Calculated properties

ωB97X-D3(BJ) predicts that the transition state of the gas-phase reaction Hf(MeCp)2(CH3)2 + SiH3OH → Hf(OSiH3)(MeCp)2(CH3) + CH4 (singlet path; second reactant: a molecular model of a lone silanol, in its smallest model; surface modeled: silica) has a Hf···C separation in the bond undergoing cleavage of 2.52 Å, a Mayer bond order (MBO) of the Hf–C bond being broken of 0.73, a H···O separation in the bond undergoing cleavage of 1.05 Å, a Mayer bond order (MBO) of the H–O bond being broken of 0.60, a r(Hf–O) for the bond being formed of 2.30 Å and a Mayer bond order of the developing hafnium–oxygen bond of 0.40. ωB97X-D3(BJ) predicts that gaseous PH(tBu)⁻ (singlet, anion of: (tert-butyl)hydridophosphorus) has a centre-to-ligand P–H distance of 1.435 Å, a centre-to-ligand P–C distance of 1.901 Å and a θ(C–P–H) of 95 deg. RPBE at r2SCAN's lattice predicts that a defect pair of a Sc-for-Hf substitution and a C-for-O substitution in monoclinic HfO2 (charge +3, at a 3-fold site of O, C1 symmetry) has an average C–O bond length over 2 bonds to the defect C of 1.347 Å. CCSD(T)//ωB97X-D3(BJ) gives the removal of one chlorine atom from an isolated WH2Cl molecule to leave WH2 (remark: not checked against measurements) a ΔE_diss(0 K) of 4.41 eV.